an isolated neutral B–Sb atom pair (lowest electronic state found, relative to the separated-atom limit) was studied in scalar-relativistic MP2 (remark: not checked against measurements), where its interaction energy (0.4 Å apart) equals 1016.1 eV, its interaction energy (0.45 Å apart) equals 754.0 eV, its interaction energy (0.5 Å apart) equals 567.7 eV, its interaction energy (0.6 Å apart) equals 325.8 eV, its interaction energy (0.7 Å apart) equals 191.4 eV and its interaction energy (0.8 Å apart) equals 116.7 eV.